Computed values

According to MN15-L, Cd3S3TeZn in Pm ((010) biaxial strain, ε = -1%) has a calculated minimum direct energy gap of 1.372 eV. At the DFT-r2SCAN level, S3Se3Sn5Zn in R3 (at the lattice parameters of Cd5ZnS3Se3) shows a lowest optical-branch frequency at the BZ center (negative for an imaginary mode) of -71.65 cm⁻¹.